Computed values

optB88-vdW//r2SCAN+rVV10 predicts that the reaction Ru(EtCp)2 → Ru(EtCp)* + EtCp* (Ru(EtCp)2 = bis(ethylcyclopentadienyl)ruthenium) at a full inhibitor layer of 1,2,4-triazole (bound by triazole → C2H2N3* + ½ H2; 5.4 per nm²), less one molecule per cell, on clean copper (111) surface (surface cell area 1.48 nm²) (remark: not checked against measurements; a lower path may exist; from a constrained structure, not a true saddle; the inhibitors move aside, over an unknown barrier) has an ETS − E(separated reactants) of 1.52 eV and an ETS − EIS, with the adsorbed state as initial state (IS) of 2.47 eV.
r2SCAN+rVV10 gives the reaction O-[C3H9Si]* + GaMe3 → O-GaMe2* + [C3H9Si]Me (GaMe3 = trimethylgallium) at a full inhibitor layer of (dimethylamino)trimethylsilane (bound by SiMe3(NMe2) + H* → SiC3H9* + C2H7N; 2.5 per nm²), less one molecule per cell, on amorphous HfO2 with 6.7 OH per nm² (1.19 nm² cell) (remark: not checked against measurements; one patch of a glass that a learned potential made) an ETS − E(separated reactants) of 1.22 eV, an ETS − EIS, with the adsorbed state as initial state (IS) of 2.31 eV, a reaction energy before product desorption, relative to the separated reactants of -0.26 eV and an overall energy change of reaction from isolated reactants to isolated products of 0.21 eV.
optB88-vdW//r2SCAN+rVV10 gives the reaction HfCp2Me2 → Hf(C5H5)Me2* + C5H5* (HfCp2Me2 = bis(cyclopentadienyl)dimethylhafnium) at a full inhibitor layer of acetic acid (bound by AcOH → C2H3O2* + ½ H2; 7.6 per nm²) on clean ruthenium (0001) surface (surface cell area 1.57 nm²) (remark: not checked against measurements; a structure isn't fully relaxed; a surface atom is drawn up, over an unknown barrier; the inhibitors move aside, over an unknown barrier; the top may be a constrained point on the way into the layer) an ETS − E(separated reactants) of 6.06 eV.
rev-vdW-DF2//r2SCAN+rVV10 gives the reaction [C8H17O3P]H* + Ru(EtCp)2 → [C8H17O3P]Ru(EtCp)* + EtCpH (Ru(EtCp)2 = bis(ethylcyclopentadienyl)ruthenium) at a full inhibitor layer of octylphosphonic acid (bound by OctPO3H2 + OH* → PC8H18O3* + H2O; 4.1 per nm²) on a-SiO2 (4.1 OH/nm²) (surface cell area 1.45 nm²) (remark: not checked against measurements; from a constrained structure, not a true saddle; one patch of a glass that a learned potential made; the slab has a lower form) an ETS − E(separated reactants) of 5.24 eV and an ETS − EIS, with the adsorbed state as initial state (IS) of 5.81 eV.
r2SCAN+rVV10 predicts that the reaction O-H* + Ru(EtCp)2 → O-Ru(EtCp)* + EtCpH (Ru(EtCp)2 = bis(ethylcyclopentadienyl)ruthenium) at a full inhibitor layer of butanethiol (bound by BuSH + OH* → C4H9S* + H2O; 5.8 per nm²), less one molecule per cell, on (0001) facet of hexagonal La2O3 bearing 10.0 hydroxyl (OH) groups per square nanometer (surface cell area 1.20 nm²) (remark: not checked against measurements; from a constrained structure, not a true saddle; the slab has a lower form; the surface has many forms, and lower ones may exist) has an ETS − E(separated reactants) of 6.34 eV, an ETS − EIS, with the adsorbed state as initial state (IS) of 7.14 eV and a change in transition-state energy on inhibition, inhibited minus uninhibited, most favourable site on each surface of 5.04 eV.
HSE06-D3(BJ)//r2SCAN+rVV10 predicts that the reaction [C2H3O2]* + MoO2(acac)2 → acac* + [C2H3O2]MoO2(acac)* (MoO2(acac)2 = bis(acetylacetonato)dioxomolybdenum) at a full inhibitor layer of acetic acid (bound by AcOH + OH* → C2H3O2* + H2O; 5.4 per nm²), less one molecule per cell, on a-Al2O3 (7.2 OH/nm²) (surface cell area 1.11 nm²) (remark: not checked against measurements; from a constrained structure, not a true saddle; one patch of a glass that a learned potential made; the reference layer relaxed to a lower form; the slab has a lower form) has an ETS − E(separated reactants) of 1.27 eV and an ETS − EIS, with the adsorbed state as initial state (IS) of 2.48 eV.
RPBE//r2SCAN+rVV10 predicts that the reaction Ru(EtCp)(NC4H4) → C11H12NRu* + H* (by C-H scission; Ru(EtCp)(NC4H4) = (ethylcyclopentadienyl)(pyrrolyl)ruthenium) on clean platinum (111) surface (surface cell area 1.07 nm²) (remark: r2SCAN+rVV10 missed its lab check on barriers; its electronic state is in doubt) has an ETS − E(separated reactants) of 0.94 eV and a largest on-path barrier, referenced to a local minimum along the path of 0.97 eV.
HSE06-D3(BJ)//r2SCAN+rVV10 predicts that the reaction O-H* + MoO2Cl2 → O-MoO2Cl* + HCl at a full inhibitor layer of aniline (bound by aniline + OH* → C6H6N* + H2O; 3.6 per nm²), less one molecule per cell, on wurtzite-structure (B4) CoO(0001) with 5.7 bridging OH per nm², standing in for the native oxide of cobalt (surface cell area 1.40 nm²) (remark: not checked against measurements; the reference layer relaxed to a lower form) has an ETS − E(separated reactants) of -0.90 eV, an ETS − EIS, with the adsorbed state as initial state (IS) of 1.27 eV, a change in transition-state energy on inhibition, inhibited minus uninhibited, most favourable site on each surface of 0.62 eV, a reaction energy before product desorption, relative to the separated reactants of -1.24 eV and an overall energy change of reaction from isolated reactants to isolated products of -0.80 eV.
optB88-vdW//r2SCAN+rVV10 gives the reaction Hf(NMe2)4 → Hf(NMe2)3* + NMe2* (Hf(NMe2)4 = tetrakis(dimethylamido)hafnium) at a full inhibitor layer of butylsilane (bound by SiH3(nBu) → SiC4H11* + ½ H2; 4.7 per nm²) on clean tungsten (110) surface (surface cell area 1.48 nm²) (remark: not checked against measurements; from a constrained structure, not a true saddle) an ETS − E(separated reactants) of 5.36 eV, an ETS − EIS, with the adsorbed state as initial state (IS) of 6.21 eV and a change in transition-state energy on inhibition, inhibited minus uninhibited, most favourable site on each surface of 8.32 eV.
optB88-vdW//r2SCAN+rVV10 predicts that the reaction MoO2Br2 → MoO2Br* + Br* at a full inhibitor layer of acetylacetone (enol) (bound by Hacac → C5H7O2* + ½ H2; 3.3 per nm²) on clean molybdenum (110) surface (surface cell area 1.54 nm²) (remark: not checked against measurements; from a constrained structure, not a true saddle; the inhibitors move aside, over an unknown barrier; the top may be a constrained point on the way into the layer) has an ETS − E(separated reactants) of 1.39 eV.
optB88-vdW//r2SCAN+rVV10 predicts that the reaction Si2Cl6 → SiCl3* + SiCl3* at a full inhibitor layer of aniline (bound by aniline → C6H6N* + ½ H2; 4.5 per nm²) on TiN (100), bare (surface cell area 1.78 nm²) (remark: not checked against measurements; a higher saddle may lie on the way; other bonds change too; the inhibitors move aside, over an unknown barrier) has an ETS − E(separated reactants) of 2.32 eV and a change in transition-state energy on inhibition, inhibited minus uninhibited, most favourable site on each surface of 4.88 eV.
rev-vdW-DF2//r2SCAN+rVV10 gives the reaction Si-H* + RuO4 → Si-(RuO4·H)* on H-terminated Si(110) (one H per top-layer Si atom) (surface cell area 1.25 nm²) (remark: r2SCAN+rVV10 missed its lab check on barriers; a lower path may exist) an ETS − E(separated reactants) of -0.20 eV.